Formula & Symmetry & Case & Theory & Result & expt. \\
\hline
K2H2AlOF5 & Cmcm & Ga substituting for Al, 1 in 4 & r2SCAN+rVV10 & theoretical largest spacing between adjacent energy levels near the Fermi level 6.488 eV; theoretical energy gap between occupied and unoccupied states 6.488 eV & - \\
B2NP & Pmc21 & S substituting for P, 1 in 16 & r2SCAN & a 2.897 Å; unit-cell edge length b 5.019 Å; c lattice constant 4.775 Å; average nearest-neighbor distance at the 4-coordinate dopant site 1.961 Å; change in average atomic volume -0.045 % & - \\
Al2Ga2NPAs2 & C2 & - & PET-MAD-S 1.6 (machine-learned potential) & aggregate shear-wave velocity V$_{S}$ 3.564 km s⁻¹; Θ$_{D}$ (elastic) 444.7 K & - \\
TiHf$_{5}$C$_{2}$N$_{4}$ & P-3m1 & neutral Ti antisite on the Hf site (site 2 of 3), calculated in a cell of 36 atoms & r2SCAN & mean density of states in a window of roughly ±0.4 eV centred on E$_{F}$ 0.270 states/eV per atom & - \\
PtRu$_{5}$ & P-62m & Au replacing Ru (next to 3 Pt and 9 Ru), 1 of 30 replaced & optPBE-vdW & mean density of states in a window of roughly ±0.4 eV centred on E$_{F}$ 1.003 states/eV per atom & - \\
L12 TiIr3 & Pm-3m & - & optB86b-vdW & mean density of states in a window of roughly ±0.4 eV centred on E$_{F}$ 0.741 states/eV per atom & - \\
Zn$_{6}$NiIrBa$_{2}$ & R-3m & - & vdW-DF3-opt1 & mean density of states in a window of roughly ±0.2 eV centred on E$_{F}$ 0.395 states/eV per atom & - \\
HfRuSi & Pnma & (100) surface, 12.7 Å film & HSE06 & theoretical band gap 0.00 eV & - \\
In2Al2AsSb3 & P3m1 & (11-20) surface, 11.0 Å film & PBEsol & conduction band minimum below the vacuum level 3.97 eV & - \\
NbHf$_{4}$CN$_{4}$ & R3m & neutral missing N atom (site 2 of 4), calculated in a cell of 30 atoms & HSE06 & mean density of states in a window of roughly ±0.4 eV centred on E$_{F}$ 0.270 states/eV per atom & - \\
Al$_{2}$O$_{3}$ (aluminium oxide) & P6$_{3}$/mmc & (10-10) face, film thickness 10.5 Å & r2SCAN & theoretical lowest direct bandgap 3.172 eV & bulk Al2O3 (α, R-3c): band gap 8.8 eV (300 K) \\
Ge$_{6}$Si$_{5}$C & Pmm2 & Al replacing Si (site 2 of 5), 1 of 20 replaced & MS-PBEl & mean density of states in a window of roughly ±0.4 eV centred on E$_{F}$ 0.093 states/eV per atom & - \\
BiWSc$_{2}$O$_{8}$(010) surface & Cmmm & film thickness 10.3 Å & TASK & mean density of states in a window of roughly ±0.2 eV centred on E$_{F}$ 0.114 states/eV per atom & - \\
Sr4Bi2Sb & I-42d & - & r2SCAN & a 10.10 Å; c lattice constant 10.15 Å & - \\
Mg9In2Sn & P4/mmm & neutral In vacancy, 24-atom cell, from the pure elements & MACE-MPA-0 (machine-learned potential) & formation enthalpy 1.16 eV & - \\
Al$_{2}$Ni$_{2}$Co & - & (10-11) surface slab, approximately 9 Å thick, indexed in the ordered unit cell, with Cu on the outermost Al sites & HSE12s & mean density of states in a window of roughly ±0.2 eV centred on E$_{F}$ 0.249 states/eV per atom; spin polarization near the Fermi level 5.93 %; largest local spin magnetic moment μ$_{spin}$ 1.943 μ_B & - \\